Calculated properties

amorphous indium gallium oxide with an atomic In:Ga ratio of 3:1, O atom (bonded to 4 In; 2.83 Å from the defect) at an O vacancy holding one H (charge +1; as H on metal; the missing O was bonded to 4 In; nearest metals In at 2.2 Å, In at 2.3 Å, In at 2.3 Å, In at 2.4 Å and In at 3.6 Å); r2SCAN meta-GGA (remark: such values missed their lab check; a learned potential made the glass); ¹⁷O NMR quadrupolar coupling parameter C_Q -2.00 MHz; asymmetry parameter of the nuclear quadrupole interaction 0.76
Langmuir–Hinshelwood step CoCl2* + Si* → CoCl* + SiCl* on Si-precovered (16.1 Si per nm²), Si-terminated CoSi2(111), supercell area of 1.12 nm²; harmonic transition-state theory on RPBE//rev-vdW-DF2 (remark: the barrier may be too low, as DFT didn't follow the whole path; DFT didn't follow the whole path); log10(k_rev/s⁻¹) at 300 °C, per site at unit coverages 8.8
Cu(dmap)2* → Cu(CH3N(CH3)CH2CH(CH2)O)(dmap)* + H*, θ-CuAl2(001) (Al-terminated), 3.8 CH3 nm⁻² precoverage, 1.83 nm² cell, dmap: 1-dimethylamino-2-propoxide; rev-vdW-DF2 (remark: this method missed its lab check on clean surfaces' barriers; the surface itself rearranges; the layer rearranges into a higher form than its reference, and a lower one may exist; a pose with a barely broken bond is lower; an adsorbed state may be short-lived; the search may have missed a lower arrangement of the layer); transition-state energy relative to the adsorbed reactant 1.50 eV
rupture of the Si–N bond between SiF2 and NH in ring SiF2NH(SiH2NH)3 (cluster model of silicon nitride) by H2O in water, microsolvated by 3 additional waters, in pure water, associative channel; PBE0-D3(BJ)/SMD//B3LYP-D4 (remark: this method missed its lab check; the change with temperature is unreliable; ωB97M-V's Si-N barriers are far below those from measured etch rates); log10 k (Eyring, per bond, k in s⁻¹, 80 °C, pure water) 5.4; log10 k (Eyring, per bond, k in s⁻¹, 160 °C, pure water) 5.3
hydroxylated (0001) surface of wurtzite ZnO with 5.6 bridging OH groups per nm², O atom (in CH4GaO; bonded to H and Ga, and to Zn of the surface) of the adsorbed product of the step O-GaMe2* + H2O → O-GaMe(OH)* + CH4 (earlier: GaMe3 binds at O-H and loses Me as CH4), coverage 0.92 × 10¹⁴ cm⁻²; r2SCAN+rVV10 (remark: the slab has an unscreened polarization field; the product may have lower forms); O-H bond distance 0.96 Å; O-Ga bond distance 1.91 Å; bond length between adsorbate O and surface Zn 2.01 Å; perpendicular height above the outermost heavy atom of the adsorbate-free substrate 0.6 Å
gaseous Co(CF3)(CO)4⁺, cation of: tetracarbonyl(trifluoromethyl)cobalt; ωB97M-V//ωB97X-D3(BJ); 2S+1 (ground state) 2
(100) surface of HfF4, reaction Hf* + 4 F* + 2 N2H4(g) → Hf vacancy + HfF4(N2H4)2(g) at a top Hf atom (originally bonded to 6 F), 1.52 nm² supercell; ωB97M-V//r2SCAN+rVV10 (remark: not checked against measurements); overall reaction energy per atom removed 1.38 eV
OCHCC(O)O* → CHCC(O)O* + O* on Ir(100); rev-vdW-DF2 (remark: this method missed its lab check; the barrier may be too low, as DFT didn't follow the whole path); transition-state energy relative to the adsorbed reactant 1.08 eV
the aqueous cleavage of the Si-Si bond of SiH(SiH3)2-SiH3 (a cluster model of silicon) by HF, 2 further explicit waters, etchant at 1 mol/L, direct path with no adduct; LC-ωPBE-D3(BJ)/SMD//B3LYP-D4 (remark: this method missed its lab check); Gibbs energy of activation at 25 °C taken as the largest increase from the reactants or any preceding minimum 148.5 kJ/mol; base-10 logarithm of the per-bond Eyring rate in s⁻¹ at 25 °C and an etchant concentration of 1 mol L⁻¹ -13.2
cubic La2O3, Pt interstitial; HSE06 hybrid DFT (remark: the guest may have taken a host atom's site); nearest-neighbour Pt–La distance, charge state -2 2.66 Å
Pd (Fm-3m), stretched along [111], otherwise unconstrained; r2SCAN meta-GGA (remark: a lower, probably false magnetic state was set aside; past the first instability in r2SCAN); ΔV/V_0 at 10% tensile strain 4.6 %; ΔV/V_0 at 12.5% tensile strain 6.3 %; ΔV/V_0 at 15% tensile strain 7.9 %; ΔV/V_0 at 17.5% tensile strain 9.7 %; ΔV/V_0 at 18.8% tensile strain 10.6 %; ΔV/V_0 at 20% tensile strain 11.5 %
amorphous Ga2O3, O atom (bonded to 2 Ga at 1.84 to 1.90 Å), defect-free, quenched sample 5; r2SCAN with semicore states (remark: such values missed their lab check; a learned potential made the glass; the sign means little, as η is near 1); ¹⁷O NMR quadrupolar coupling parameter C_Q 5.23 MHz
an N vacancy with added O near the interface of Si3N4 on the polar faces of Al0.25Ga0.75N, 1.4 Å into the amorphous Si3N4 from interface 2, the N face, (000-1), of Al0.25Ga0.75N against Si3N4; HISS (remark: one site in one model; a metastable level in HSE06; the same calculation in HSE06 missed its lab check); trap energy E_T − E_V for the +1/0 transition, with respect to the Al0.25Ga0.75N valence band 4.24 eV; trap energy E_T − E_V for the 0/-1 transition, with respect to the Al0.25Ga0.75N valence band 2.94 eV
exchange reaction IrF6(g) + Ga(CH3)3(g) → Ir(CH3)F5(g) + Ga(CH3)2F(g); ωB97X-D3(BJ); d(Ir–C) of the new bond in the first product 2.06 Å; Mayer bond order (MBO) of the newly formed Ir–C bond in the first product 0.98; q_Ir (Hirshfeld, product 1) 0.80 e; r(Ga–F) for the bond formed in the second product 1.78 Å; Mayer bond order of the new Ga-F bond in the second product 0.93; q(Ga) (Hirshfeld, second product) 0.59 e
bare Mo(110), band of the Si-F stretch of F bonded to Si (one mode per cell) at the reacting site before the step F* + SiF3* → SiF4 (earlier: SiF4 dissociates at its bond to F), 1.1 nm² cell; rev-vdW-DF2; average interatomic distance in the bonds that stretch 1.605 Å
ordered Hf0.5Zr0.5O2 (Pc), complex formed by Hf-site Y and Hf-site Sr, polar orthorhombic phase, Hf and Zr in alternate (001) planes, charge 0, spin 1/2, about C1 symmetry, nucleus: Zr with 7 O at 2.08 to 2.30 Å, 2.11 Å from the atom with the most spin; HSE06 hybrid DFT (remark: a lower, rearranged state exists; the isotropic part is numerically unsure by about 3 MHz; the isotropic part lacks core polarization); isotropic hyperfine parameter a for zirconium-91 11.7 MHz
V_O+2H near the interface of a-HfO2 on a-SiO2 (model 2), depth in a-HfO2 = 0.3 Å, relative to interface 1; HSE06 hybrid DFT (remark: one site in one model); total spin moment in charge state +1 1 Bohr magnetons; Hirshfeld spin on the main spin-bearing atom, Hf, q = +1 0.39 Bohr magnetons
amorphous In-Ga-Zn oxide (In:Ga:Zn = 1:4:1), Zn atom (bonded to 5 O; 3.92 Å from the defect) at an O vacancy holding one H (charge -1; as H on metal; the missing O was bonded to 1 In, 2 Ga and 1 Zn; nearest metals Ga at 1.7 Å, Zn at 2.1 Å, In at 2.3 Å, Ga at 2.6 Å and Ga at 3.4 Å); LAK on r2SCAN geometries (remark: such values missed their lab check; a learned potential made the glass; metals trap two of the electrons, and in HSE06 such forms are almost never as stable as charge +1; includes a lasting rearrangement of the glass); ⁶⁷Zn NMR quadrupolar coupling parameter C_Q 22.4 MHz
zinc blende SiC, complex formed by a vacancy on the Si sublattice and Si-site P, 3C polytype, charge 0, spin 3/2, about Cs symmetry, nucleus: Si with 4 C at 1.84 to 1.90 Å, 1.84 Å from the atom with the most spin, mean of 2 alike; PBEsol on HSE06 geometries; Voronoi atomic spin population ρ 0.014 electrons
m-ZrO2, vacancy on O's site, neutral defect on the threefold-coordinated O site, concentration 1e20 cm^-3, 300 K, BTE in the relaxation-time approximation; r2SCAN + T-matrix and Boltzmann transport (remark: this method missed its lab check; the change in the bonds probably reaches beyond the atoms calculated; the host's anharmonic force constants fit less well than usual; a lower structure may have been missed; this charge state may not be the stable one); cut-off frequency below which phonon modes account for 50% of the lattice heat conduction 2.8 THz; Λ_ph at 50% cumulative κ_ph 23 nm
In-Ga-Zn oxide (amorphous, 1:1:4 metal atomic ratio), Zn atom (bonded to 4 O; 3.74 Å from the defect) at an O vacancy with one H 4.2 Å away (charge -1; as H on metal; the missing O was bonded to 4 Zn; the metals nearest to the vacant site are Zn at 1.5 Å, Zn at 1.7 Å, In at 2.1 Å, Zn at 2.7 Å and Zn at 3.3 Å); r2SCAN meta-GGA (remark: such values missed their lab check; a learned potential made the glass; it may ionize in a larger cell; metals trap two of the electrons, and in HSE06 such forms are almost never as stable as charge +1); ⁶⁷Zn NMR quadrupolar coupling parameter C_Q -14.7 MHz; asymmetry parameter of the nuclear quadrupole interaction 0.70
H/Si(111) (1 ML, one H on each top Si), C atom (in C3H7O; bonded to H, O and 2 C) of reacted acetone (turned into C3H7O (with H from the slab, on Si)), coverage 0.87 × 10¹⁴ cm⁻²; HSE06 ΔSCF on r2SCAN+rVV10 geometries (remark: other products may be lower); C 1s core-level binding energy (CLBE, from the surface's pre-adsorption vacuum level, aligned to one measured peak) 291.01 eV
amorphous gallium zinc oxide with an atomic Ga:Zn ratio of 1:5, Zn atom (bonded to 4 O; 3.61 Å from the defect) at an O vacancy (charge 0; the missing O was bonded to 1 Ga and 2 Zn; nearest metals Ga at 1.5 Å, Zn at 1.5 Å, Zn at 2.2 Å, Zn at 3.2 Å and Zn at 3.6 Å); r2SCAN meta-GGA (remark: such values missed their lab check; a learned potential made the glass); ⁶⁷Zn NMR quadrupolar coupling parameter C_Q -26.7 MHz; asymmetry parameter of the nuclear quadrupole interaction 0.67
copper substituted for silicon at the (011) twin boundary in MnP-structured NiSi, with 1.51 solute atoms per square nanometre; r2SCAN meta-GGA (remark: the solute's site lies off the boundary plane); shortest Cu-Ni contact 2.33 Å; shortest Cu-Si contact 2.49 Å; QTAIM (Bader) atomic charge of the Cu solute 0.04 e; segregation-induced normal expansion of the grain boundary, relative to the undecorated boundary -0.05 Å